r2SCAN gives a Zn atom (bonded to 4 O; 2.74 Å from the defect) at interstitial H (charge -1; as a hydroxyl; nearest metals Ga at 2.3 Å, Zn at 2.4 Å, Zn at 2.7 Å, Ga at 2.8 Å and In at 2.9 Å) in InGaZnO$_{4}$ in a low-density amorphous state at 5.53 g/cm³ (remark: not checked against measurements; a learned potential made the glass; metals trap two of the electrons, and in HSE06 such forms are almost never as stable as charge +1; without the cell's charged background, about 0.2 eV higher per unit of positive charge; with the core hole its sign may differ) a Zn 1s binding energy shift without final-state effects, relative to the Zn average in the defect-free film of 0.12 eV and an initial-state ΔBE(Zn 1s) vs. the same atom without the defect of 0.18 eV.